{"compound": "Al3In4P4As3", "space_group": "Cm", "system": "phosphorus-site sulfur (SP) (site 3 of 4), 1/12 substitution", "method": "DFT-PBEsol", "computed widest gap near the Fermi level [eV]": 0.463, "computed gap between filled and empty levels [eV]": 0.000}
{"compound": "TlRbC2O6", "space_group": "R-3", "system": "neutral interstitial helium (He_i), 40-atom supercell, referenced to the pure elements", "method": "DFT (LDA)", "remark": "doubtful: it includes the strain energy of another functional's geometry", "formation energy [eV]": 0.0}
{"compound": "cubic FeAgCs2Cl6", "system": "(1 1 0) face, t_film = 14.3 Å", "method": "EV93", "remark": "not the ground state", "largest spin moment on one atom [μB]": 3.901}
{"compound": "La6CaTe8", "space_group": "I4/mmm", "method": "hybrid DFT (HSE06)", "remark": "doubtful", "density of states within about 0.4 eV of the Fermi level [states/eV per atom]": 0.345}